First-principles data

r2SCAN meta-GGA run on monoclinic RbYHg2F8 (space group No. 12) finished: me* = 0.64 m0
r2SCAN meta-GGA run on monoclinic Ca2AlGeP (space group No. 11) finished: me* = 0.29 m0
r2SCAN meta-GGA run on AuSbO4 (space group Cc) finished: me* = 0.42 m0
r2SCAN+rVV10 run on monoclinic KNbBr6 (space group No. 15) finished: me* = 2.10 m0
r2SCAN meta-GGA run on monoclinic CaSbO2I (space group No. 11) finished: me* = 0.87 m0
r2SCAN+rVV10 run on tetragonal KIn4Br5 (space group No. 87) finished: me* = 0.39 m0
r2SCAN+rVV10 run on monoclinic RbLaSiSe4 (space group No. 11) finished: me* = 1.10 m0
r2SCAN meta-GGA run on Al3Si2O7(OH)3 (space group P-1) finished: me* = 0.43 m0
r2SCAN+rVV10 run on tetragonal CsCaICl2 (space group No. 123) finished: me* = 0.72 m0
r2SCAN+U run on rhombohedral Cr2VMoO6 (space group No. 146) finished: me* = 8.40 m0
r2SCAN+U run on orthorhombic InCrO4 (space group No. 63) finished: me* = 5.60 m0
r2SCAN meta-GGA run on CsCe(SeO4)2 (space group P-3) finished: me* = 16.00 m0